[DFT (PBEsol)] Mg4IrPtIn2 (space group P-6m2): ΔEf = -0.42 eV per atom
[PET-OMat-S (machine-learned potential)] In4GaSb5 (space group I-4): bulk elastic modulus = 38 GPa
[EAM (force field)] Ti7W5 (space group Cmmm): cell volume per atom = 16.8 A^3/atom
[DFT (PBEsol)] Pb3MoO6 (space group C2/m, #12), using the Ca3MoO6 cell parameters: computed energy gap = 0.00 eV
[HSE06 hybrid DFT] Fe3Al3Si (space group R-3m, #166): cell volume per atom = 12.2 A^3/atom
[HSE06 hybrid DFT] Fr2AsOF5 (space group I4mm, #107), P = 4.5 GPa: me* = 0.59 m0
[DFT (PBEsol)] MgPbSSe (space group P-6m2): lowest q = 0 optical phonon frequency ν_opt (minus sign if imaginary) = 37.84 cm⁻¹
[HSE06 hybrid DFT] Pd3Cd (space group Pm-3m): cell volume per atom = 16.1 A^3/atom
[PET-OMat-S (machine-learned potential)] Nb5Mn4Ru (space group P4/mmm, #123): cell volume per atom = 14.8 A^3/atom
[DFT (PBEsol)] LaBi (space group Pm-3m): DOS within ~0.2 eV of EF = 1.009 states/eV per atom, average Fermi velocity = 3.459 10⁵ m/s
[HSEsol] Nb5CrN6 (space group C2/m, #12) (remark: not the ground state): magnetization M = 0.25 Bohr magnetons per atom
[HSE06 hybrid DFT] CaSnC2O6 (space group R-3, #148): cell volume per atom = 13.3 A^3/atom
[r2SCAN meta-GGA] ordered Ta0.5Nb0.5Ir3 (space group P-6m2, #187): computed energy gap = 0.00 eV
[DFT (PBEsol)] Au7AgCuSn3 (space group Imm2, #44), under uniaxial strain of +2.4% in the [010] direction, other dimensions fixed: DOS within ~0.4 eV of EF = 0.311 states/eV per atom, strain energy per atom = 4.472 meV atom⁻¹, uniaxial stress (tension positive) = 3.109 GPa
[MACE-MPA-0 (machine-learned potential)] MgCdZn4Te6 (space group Cm, #8): VRH shear modulus G = 17.49 GPa, modulus of elasticity (Hill average) = 46.13 GPa, Hill-averaged Poisson ratio = 0.319, longitudinal wave speed cL in a polycrystal = 3.599 km s⁻¹, vt (polycrystal) = 1.857 km s⁻¹, Debye temperature ΘD from the average sound velocity = 195.5 K
[WC] Cu2SnS3 (space group P-3m1, #164): computed energy gap = 0.00 eV